Calculations on neutral antisite iridium on the titanium sublattice in tetragonal IrCrTi2 (space group P4/mmm, no. 123) (32-atom cell, from the pure elements) with r2SCAN+rVV10 (remark: doubtful: it includes the strain energy of another functional's geometry) yield an E_f of -0.1 eV. Calculations on a (110) slab of tetragonal Rh4CrTi5 (space group P4/mmm, no. 123) (8.4 Å film) with PBEsol yield a WF of 4.4 eV. With r2SCAN, we obtain for Cr substituting for W in triclinic CuWO4 (space group P-1) (1 in 4) (remark: not the ground state) a net spin magnetic moment per cell of 4 Bohr magnetons and a largest local magnetic moment (spin contribution) of 0.709 Bohr magnetons. Calculations on orthorhombic Al4PtPd5Ca2 (space group Cmmm, no. 65) with r2SCAN yield a G_Hill of 60.08 GPa, a modulus of elasticity (Hill average) of 154.5 GPa, a Poisson's ratio (Hill) of 0.286, a speed of sound (longitudinal, polycrystalline) of 5.293 km s⁻¹, a polycrystalline transverse sound velocity of 2.898 km s⁻¹ and a Debye temperature derived from elastic moduli of 369.1 K. Calculations on trigonal Mg4Ra4Sb3PH4 (space group P3m1, no. 156) with HSE06 yield an average volume per atom of 26 Å³ per atom. With HSE06, we obtain for neutral antisite sulfur on the tellurium sublattice in monoclinic GaIn3TeS3 (space group Pm, no. 6) (32-atom cell, from the pure elements) (remark: doubtful: it includes the strain energy of another functional's geometry) an E_f of -0.7 eV. With r2SCAN+D3(BJ)-ATM, we obtain for a substitutional gold impurity at the zirconium site in Zr2La2O7 pyrochlore (1 in 8) a net spin magnetic moment per cell of 1 Bohr magnetons and a largest local magnetic moment (spin contribution) of 0.364 Bohr magnetons. Calculations on MgYSn2 (space group P4/mmm) with r2SCAN yield a cell length a of 4.771 Å and a unit cell dimension c of 4.334 Å.